DFT results

Crystal & Symmetry & Case & Method & Remark & Result \\
\hline
La$_{3}$Rh$_{7}$Au$_{2}$ & C2/m & neutral V$_{Au}$ defect, vs. pure elements, 36 atoms/cell & GGA-PBEsol & - & formation energy E$_{f}$ 1.57 eV \\
Ta$_{2}$MoPd (110) & P4/mmm & thickness t = 9.1 Å & r²SCAN & - & γ$_{surf}$ 2.32 J m⁻² \\
Ag$_{2}$TlAsS$_{4}$ (010) & I222 & thickness t = 6.8 Å & WC & - & computed smallest direct gap 1.520 eV \\
CoPdNi (100) & C2/m & thickness t = 15.9 Å & GGA-PBEsol & - & density of states within about 0.2 eV of the Fermi energy 1.030 states/eV per atom; near-E$_{F}$ spin polarization -70.32 %; maximum site-projected spin moment 1.903 μ_B \\
CaPdAuAg & I-4m2 & (100) surface, 6.3 Å film & HSE & - & computed band-gap energy 0.00 eV \\
MgAg2Zn & Fm-3m & - & BLYP & doubtful: it includes the strain energy of another functional's geometry & formation energy per atom -0.13 eV per atom \\
HfZr2S3Se3 & R3 & sheet, 3 layers & HSE06+D3 & - & effective mass of electrons 0.44 m_e \\
Fe$_{4}$Co$_{4}$PtNi (010) & Amm2 & thickness t = 3.6 Å & BLYP & doubtful: it includes the strain energy of another functional's geometry & γ$_{surf}$ 1.97 J m⁻² \\
SrPt$_{3}$Si$_{2}$ & P6$_{3}$/mmc & Au$_{Pt}$ defect (7-fold site), site fraction 1/18 & rev-vdW-DF2 & doubtful & density of states within about 0.4 eV of the Fermi energy 0.388 states/eV per atom \\
α-Ti$_{2}$O$_{3}$ & - & H$_{O}$ defect, 16.7% H substitution & r²SCAN & doubtful: the average over energy may be far from the value at the Fermi level itself, and can even change the other way & density of states within about 0.4 eV of the Fermi energy 0.504 states/eV per atom \\
CaRuCoSi$_{2}$ & I-4m2 & neutral Co$_{i}$ defect, vs. pure elements, 25 atoms/cell & r²SCAN & - & formation energy E$_{f}$ 2.00 eV \\
Ca2RhIr3Sn4 & C222 & As substituting for Sn (site 2 of 3), 1 in 12 & PET-OMat-S (machine-learned potential) & - & ΔE$_{sub}$ -0.02 eV \\
WPd5Cu4 & P4/mmm & (110) surface, 5.9 Å film & r2SCAN+SOC & doubtful & density of states within about 0.2 eV of the Fermi energy 0.602 states/eV per atom \\
In$_{2}$Ga$_{6}$As$_{6}$BiP & Pm & - & r²SCAN & - & volume per atom 24.9 A^3/atom \\
K$_{4}$PdAs$_{2}$ & R-3m & - & v2-sregTM & - & computed band-gap energy 0.00 eV \\
HfZr$_{2}$Ti$_{5}$N$_{4}$ & Pmm2 & C$_{N}$ defect (next to 1 Hf and 5 Ti), site fraction 1/12 & r²SCAN & - & ΔE$_{sub}$ 1.83 eV \\